Simulation summary

## Hf$_2$PbBaO$_6$ (space group P4/mmm, No. 123)
HSE06@PBE results
calculated E$_{gap}$: 4.77 eV

## Li$_2$I$_3$ (space group R-3c, No. 167), under 8 GPa
SCAN results
electronic density of states near the Fermi level (within about 0.2 eV): 0.439 states/eV per atom

## ZrO2 (space group P42/nmc), +1% uniaxial strain along [110]
PBEsol results
strain energy E$_s$: 1.363 meV per atom
uniaxial stress (tension positive): 4.205 GPa

## Mo$_2$TaN$_3$ (space group P-3m1, No. 164)
r2SCAN results
lattice parameter a: 3.120 Å
unit-cell parameter c: 7.384 Å
ρ: 11.07 g/cc
mean nearest-neighbour (NN) spacing: 2.170 Å
shortest N–X distance (X in the first shell): 2.150 Å
distance from nitrogen to the furthest atom in its first coordination sphere: 2.222 Å

## TiSi2O6 (space group C2), -1% biaxial strain in the (100) plane
rigid-ion Morse (force field) results
mean atomic volume: 14.1 Å³ per atom

## NiPdRu$_2$Si$_4$ (space group Pm, No. 6)
MACE-MPA-0 (machine-learned potential) results
remark: without LO-TO splitting
highest phonon wavenumber at q = 0 (without LO–TO splitting): 376 1/cm

## TiSiO$_4$ (space group I4$_1$md, No. 109), +1.5% (100) biaxial strain, out-of-plane dimension fixed
PBEsol results
CBM effective mass: 1.95 m0

## ordered Ga$_{0.5}$Al$_{0.5}$P (space group P-4m2, No. 115), +1.5% axial strain in the [001] direction
PBEsol results
strain energy E$_s$: 1.261 meV per atom
uniaxial stress (tension positive): 1.397 GPa